Simulation summary

Heusler TiNi2Ga (space group Fm-3m); LDA; density of states within about 0.2 eV of the Fermi energy: 0.807 states/eV per atom; average Fermi velocity: 2.973 10⁵ m/s; isotropic shear modulus μ (Hill approximation): 59.84 GPa; Young's modulus E in the Hill approximation: 163.6 GPa; elastic stiffness c11: 238.3 GPa; elastic stiffness c12: 188.4 GPa
SnTe (space group R3m); PBEsol; isotropic shear modulus μ (Hill approximation): 30.73 GPa; Young's modulus E in the Hill approximation: 75.66 GPa; elastic stiffness c11: 86.69 GPa; elastic stiffness c12: 18.80 GPa; elastic stiffness c13: 35.51 GPa; elastic stiffness c33: 69.08 GPa; vs measured: SnTe (Fm-3m): shear modulus 19.7 GPa (ultrasonic pulse echo), Young's modulus 51.2 GPa (ultrasonic pulse echo)